Calculated properties

Al2GaN3 (Cmc21) was studied in DFT-r2SCAN, where its V/N equals 10.7 Å³/atom.
chalcopyrite InCuSe2 (I-42d) (+1.6% uniaxial strain along [110], other dimensions held) was studied in DFT-PBEsol, where its strain energy per atom equals 1.868 meV per atom and its uniaxial stress (+ tensile, − compressive) equals 1.547 GPa.
Nb2Ta3TiN6 (R32) was studied in DFT-PBEsol, where its B0 equals 343 GPa.
Within r²SCAN+D3(BJ), Pt4S2Se5Te (P3m1) (+1.5% biaxial strain in the (0001) plane) (remark: without LO-TO splitting) is found to have a highest optical phonon frequency at Γ of 305 cm^-1.
SnHfO (P3m1) was studied in rVV10, where its DOS near EF (about ±0.2 eV) equals 0.295 states/eV per atom and its average Fermi velocity equals 7.056 10⁵ m/s.
Ag2Au3 (Immm) was studied in HSE12, where its DOS near EF (about ±0.2 eV) equals 0.220 states/eV per atom.
Within DFT-PBEsol, Au2YSi2 (I4/mmm) is found to have a calculated electronic band gap of 0.00 eV.
CuCd2Ti6 (Fmmm) (+1.5% uniaxial strain along [010]) was studied in DFT-HSE06, where its V/N equals 17.4 Å³/atom.
Within rSCAN, CrV (Pm-3m) is found to have a ΔEf of 0.05 eV atom⁻¹.
Within optB86b-vdW, Zn3Ni2CoZr3 (P-62m) is found to have a DOS near EF (about ±0.2 eV) of 0.879 states/eV per atom and a maximum atom-resolved spin moment of 0.000 μ_B.
Within DFT-PBEsol, PtPdEuCaGe6 (Amm2) is found to have a ΔEf of -0.64 eV atom⁻¹.
Rb6OTe2 (Fm-3m) was studied in DFT-PBEsol, where its V/N equals 36.5 Å³/atom.
AuGaO3 (Cmmm) was studied in MACE-MPA-0 (machine-learned potential), where its Debye temperature (elastic) equals 362.1 K.
Within DFT-PBEsol, Li2LaAlO4 (I-42m) is found to have a ΔEf of -2.80 eV atom⁻¹.
Within optB88-vdW, clausthalite (PbSe) (+1.8% shear strain between [001] and [110]) (remark: without LO-TO splitting) is found to have a highest optical phonon frequency at Γ of 48 cm^-1. Experiment gives unstrained PbSe (Fm-3m) a zone-centre TO phonon of 44 cm⁻¹ (300 K).
Zn4MgS3Se2 (R3m) was studied in DFT-r2SCAN, where its ΔEf equals -1.06 eV atom⁻¹.
Within AM05, Li2InBiTe4 (P2/m) is found to have a V/N of 27.7 Å³/atom.
SrNiSi (P4/nmm) (-1% biaxial strain in the (001) plane) was studied in DFT-HSE06, where its lowest Γ-point phonon frequency excluding acoustic modes (imaginary reported as negative) equals 80.79 cm^-1.
half-Heusler PtTiGe (-1% uniaxial strain along [001]) was studied in SOGGA11, where its V/N equals 17.8 Å³/atom.
Within DFT-HSE06, Au2NbTaLa (I-4m2) is found to have a calculated electronic band gap of 0.00 eV.
Within DFT-PBEsol, AuRb2Cs2IBr2 (Cmmm) (remark: doubtful) is found to have an electron effective mass m* of 0.61 mₑ.
Au2BrI (P42cm) was studied in r²SCAN+D3(BJ), where its ΔEf equals -0.24 eV atom⁻¹.
Within PET-OMAD-S (machine-learned potential), Al2Ag2Se3S (C2) is found to have a B0 of 40 GPa.
Within PET-MAD-S 1.6 (machine-learned potential), Al3GaN3As (Cm) (remark: without LO-TO splitting) is found to have a highest optical phonon frequency at Γ of 672 cm^-1.
Within DFT-PBEsol, PbGe5Si2 (Pmm2) is found to have a DOS near EF (about ±0.4 eV) of 0.075 states/eV per atom.
Y4OS3 (Cmmm) was studied in DFT-HSE06, where its DOS near EF (about ±0.2 eV) equals 0.291 states/eV per atom, its arithmetic mean of the Voigt and Reuss shear moduli equals 62.32 GPa, its aggregate Young's modulus Y (VRH) equals 156.1 GPa, its VRH Poisson's ratio equals 0.253, its isotropic aggregate VP equals 6.093 km s⁻¹ and its speed of sound (shear waves, polycrystal) equals 3.505 km s⁻¹.
Nb3WTa2 (Amm2) was studied in DFT-HSE06 (remark: doubtful: it includes the strain energy of another functional's geometry), where its ΔEf equals -0.01 eV atom⁻¹.
InNi2Ti (Fm-3m) was studied in r²SCAN+rVV10, where its DOS near EF (about ±0.2 eV) equals 0.830 states/eV per atom and its average Fermi velocity equals 2.952 10⁵ m/s.
Within r²SCAN+D3(BJ)-ATM, TiZr4HfN6 (P4mm) is found to have a ΔEf of -1.97 eV atom⁻¹.
Within DFT-HSE06, In4AgSb (C2/m) is found to have a DOS near EF (about ±0.2 eV) of 0.383 states/eV per atom.
Within DFT (LDA), antiperovskite Mg3NSb (at 5 GPa) is found to have a V/N of 15.0 Å³/atom.
zincblende GaSb (at 4.5 GPa) was studied in DFT-r2SCAN, where its V/N equals 26.9 Å³/atom.